| formula | symmetry | case | method | remark | average volume per atom [Å3/atom] |
|---|---|---|---|---|---|
| Cu6CaAs2 | P4/mmm | - | CHGNet 0.3.0 (machine-learned potential) | doubtful: it relaxed to a cell whose proportions differ from the given one's by over 8% | 15.3 |
| NiCoFe5 | Cm | - | PET-OMat-S (machine-learned potential) | - | 11.6 |
| GeCl2F2 | Fdd2 | - | PET-MAD-S 1.6+D3(BJ) (machine-learned potential) | - | 24.2 |
| PbZnLa | P63mc | - | DFT (PBEsol) | - | 25.7 |
| Cu2CdO3 | Cmmm | - | DFT (PBEsol) | - | 11.6 |
| Pb2SiC | R3m | under an applied pressure of 1 GPa | r²SCAN+rVV10 | - | 21.1 |
| AgMg2SrSi | I4mm | - | SevenNet-0 (machine-learned potential) | - | 24.2 |
| CdGa4Sb4Se | R3m | +0.8% biaxial strain in the (0001) plane | DFT (r2SCAN) | - | 29.2 |